Relaxed structures from a DFT study of a Si dangling bond (backed by two C and one O) near the interface of SiO2 on 3C-SiC(001)

They can include metastable forms and reference structures, such as a clean host or a free molecule. Learned potentials proposed many of the starting structures, and made any amorphous part.

A reaction's end (C78FH3O73Si115), relaxed in HSE06:
270
Lattice="11.1075 0 0 0 11.1075 0 -0.1106 0.0159 25.7535" pbc="T T T"
O 3.436 0.264 0.026
O 10.163 1.256 0.013
O 9.46 7.993 0.04
O 4.934 9.193 0.047
O 0.629 10.06 0.025
Si 0.57 4.378 0.508
Si 3.505 5.712 0.51
Si 7.889 4.885 0.575
Si 5.771 7.928 0.624
Si 8.601 9.25 0.616
Si 2.709 1.555 0.694
Si 10.982 0.108 0.844
Si 6.662 1 0.779
Si 9.38 2.439 0.841
Si 1.474 8.865 0.775
Si 5.152 3.355 0.85
Si 10.226 6.851 0.855
Si 4.186 10.29 0.924
C 2.065 5.064 1.575
C 4.605 6.838 1.628
C 7.195 8.568 1.69
C 1.262 0.938 1.785
C 3.817 2.522 1.844
C 10.643 3.428 1.781
C 6.468 4.297 1.751
C 8.914 5.934 1.783
C 0.394 7.758 1.83
C 9.699 10.262 1.797
C 5.498 0.045 1.899
C 8.037 1.683 1.869
C 2.862 9.441 1.882
Si 2.913 3.84 2.808
Si 5.525 5.584 2.778
Si 1.264 6.4 2.789
Si 8.027 7.25 2.812
Si 3.75 8.092 2.828
Si 8.873 0.407 2.917
Si 0.41 2.192 2.876
Si 7.244 3.015 2.912
Si 9.782 4.692 2.885
Si 10.591 8.999 2.904
Si 6.373 9.834 2.874
Si 2.06 10.741 2.935
Si 4.65 1.297 2.97
C 10.206 1.299 3.944
C 4.219 4.722 3.88
C 11.079 5.567 3.921
C 6.76 6.431 3.923
C 2.51 7.236 3.927
C 9.308 8.109 3.936
C 5.059 8.958 3.919
C 3.352 0.451 4.016
C 5.941 2.173 3.996
C 1.667 3.028 3.968
C 8.513 3.86 3.989
C 0.769 9.864 3.977
C 7.62 10.665 4.002
Si 5.063 3.457 5.028
Si 0.807 4.298 5.039
Si 7.631 5.153 5.028
Si 3.369 5.98 5.011
Si 10.198 6.841 5.012
Si 5.913 7.697 5.024
Si 1.646 8.545 5.014
Si 4.212 10.246 5.039
Si 11.04 0.029 5.056
Si 6.779 0.864 5.061
Si 2.503 1.744 5.067
Si 9.358 2.573 5.051
Si 8.477 9.387 5.054
C 1.218 0.882 6.141
C 8.07 1.717 6.126
C 3.79 2.595 6.133
C 10.635 3.438 6.135
C 6.346 4.304 6.112
C 2.087 5.144 6.119
C 8.918 5.998 6.117
C 4.632 6.846 6.11
C 0.366 7.699 6.102
C 7.194 8.541 6.133
C 2.922 9.401 6.115
C 9.765 10.258 6.122
C 5.49 11.11 6.133
Si 8.919 0.431 7.204
Si 4.638 1.296 7.21
Si 0.37 2.156 7.229
Si 7.206 3.01 7.187
Si 2.93 3.868 7.214
Si 9.769 4.718 7.212
Si 5.487 5.575 7.197
Si 1.223 6.426 7.196
Si 8.064 7.272 7.216
Si 3.773 8.126 7.201
Si 10.63 8.982 7.198
Si 6.35 9.83 7.216
Si 2.069 10.694 7.21
C 3.344 0.447 8.304
C 10.192 1.28 8.296
C 5.935 2.155 8.274
C 1.651 3.018 8.314
C 8.483 3.849 8.285
C 4.206 4.727 8.286
C 11.057 5.578 8.299
C 6.766 6.413 8.286
C 2.484 7.29 8.288
C 9.364 8.134 8.294
C 5.052 8.981 8.293
C 0.787 9.838 8.297
C 7.651 10.683 8.288
Si 6.804 0.87 9.348
Si 2.498 1.737 9.4
Si 9.335 2.557 9.369
Si 5.074 3.441 9.351
Si 0.794 4.301 9.397
Si 7.615 5.127 9.361
Si 3.333 6.009 9.362
Si 10.217 6.864 9.393
Si 5.912 7.696 9.366
Si 1.631 8.564 9.393
Si 8.521 9.415 9.384
Si 4.196 10.264 9.38
Si 11.035 11.107 9.395
C 5.516 0.032 10.396
C 8.91 5.986 10.408
C 4.601 6.848 10.439
C 7.233 8.54 10.412
C 1.187 0.869 10.473
C 8.082 1.689 10.472
C 3.808 2.62 10.453
C 10.606 3.411 10.451
C 6.34 4.26 10.46
C 2.062 5.194 10.482
C 0.378 7.737 10.533
C 2.892 9.411 10.487
C 9.786 10.258 10.536
Si 6.378 9.843 11.431
Si 4.685 1.312 11.482
Si 7.214 2.952 11.539
Si 2.948 3.931 11.53
Si 9.718 4.695 11.477
Si 5.459 5.571 11.504
Si 8.078 7.25 11.496
Si 8.929 0.433 11.632
Si 0.339 2.142 11.564
Si 1.215 6.459 11.637
Si 3.754 8.112 11.556
Si 2.043 10.72 11.563
Si 10.636 8.993 11.682
C 3.386 0.494 12.503
C 1.682 3.03 12.544
C 6.759 6.42 12.508
C 5.095 9.019 12.46
C 8.45 3.848 12.589
C 10.959 5.55 12.566
C 7.615 10.624 12.601
C 5.972 2.091 12.667
C 4.202 4.768 12.678
C 9.335 8.045 12.7
C 10.164 1.328 12.815
C 2.5 7.278 12.838
C 0.793 9.92 12.816
Si 0.688 4.226 13.496
Si 5.99 7.782 13.495
Si 4.24 10.296 13.48
Si 2.659 1.823 13.58
Si 5.076 3.429 13.638
Si 7.466 5.08 13.585
Si 6.625 0.623 13.713
Si 8.361 9.287 13.712
Si 9.384 2.787 13.809
Si 9.92 6.574 13.752
Si 0.188 0.27 13.95
Si 3.639 6.12 13.944
Si 1.863 8.766 13.856
O 3.849 2.619 14.401
O 10.714 3.496 14.409
O 6.269 4.282 14.402
O 8.607 5.848 14.426
O 4.871 7.097 14.374
O 7.099 8.515 14.426
O 3.172 9.558 14.4
O 5.318 11.041 14.392
O 1.538 1.069 14.451
F 1.645 4.958 14.5
H 9.226 9.794 14.765
O 7.51 0.614 15.062
O 10.781 6.659 15.093
O 8.524 2.797 15.2
O 1.199 8.582 15.311
O 10.669 0.067 15.451
O 3.516 5.663 15.517
Si 7.89 1.681 16.195
Si 0.478 7.474 16.203
Si 10.577 0.769 16.919
Si 2.76 5.534 16.923
H 5.945 9.547 16.939
O 0.262 2.175 16.95
O 2.2 4.025 17.004
O 1.515 6.564 17.019
O 6.587 2.067 17.052
O 9.011 1.096 17.174
O 10.561 8.152 17.208
Si 1.218 3.093 17.861
O 5.999 9.558 17.895
O 5.73 4.273 17.999
O -0.048 10.922 18.126
O 3.721 5.875 18.182
O 6.13 6.911 18.209
Si 6.096 2.764 18.429
O 8.297 8.321 18.398
O 2.154 2.034 18.644
Si 9.814 7.872 18.602
Si 5.247 5.654 18.677
Si 6.717 8.342 18.676
O 0.341 4.08 18.801
O 9.852 6.283 18.925
O 4.804 2.029 19.12
O 7.378 2.8 19.414
Si 10.616 10.479 19.622
Si 10.584 5.078 19.721
O 10.549 8.848 19.688
Si 3.306 2.169 19.756
O 9.116 11.002 19.896
O 5.471 5.503 20.269
O 6.491 8.587 20.262
O 3.151 3.647 20.367
O 9.498 4.12 20.442
O 0.466 0.086 20.711
Si 8.198 3.206 20.748
O 0.432 5.89 20.744
O 6.678 0.025 20.907
O 2.075 8.202 20.882
O 2.886 1.168 20.96
O 4.328 9.72 21.128
Si 8.263 0.278 21.202
Si 5.93 9.725 21.266
O 8.568 1.835 21.527
O 2.93 5.892 21.506
Si 1.571 6.756 21.459
O 7.239 4.065 21.696
Si 5.945 5.003 21.726
Si 1.604 0.554 21.762
Si 3.232 4.352 21.808
Si 3.027 9.117 21.862
O 4.723 4.175 22.386
O 8.722 10.394 22.423
O 2.155 10.329 22.472
O 6.303 6.255 22.642
O 6.346 9.461 22.817
O 1.019 1.553 22.921
O 2.156 3.82 22.86
O 1.141 7 23.013
O 3.465 8.184 23.11
O 8.219 7.8 23.355
Si 7.875 9.389 23.379
Si 1.464 2.802 23.878
Si 7.121 6.739 23.92
Si 2.381 7.369 23.988
O 2.989 6.102 24.738
O 0.398 3.589 24.818
O 7.71 5.581 24.856
O 8.076 9.874 24.911
O 6.082 7.372 24.955
O 2.457 2.382 25.067
O 1.947 8.228 25.23
H 7.048 0.23 25.442
O 5.761 2.218 25.742
O 8.502 3.559 25.73
O 4.331 4.505 25.748
O 10.874 5.768 25.717
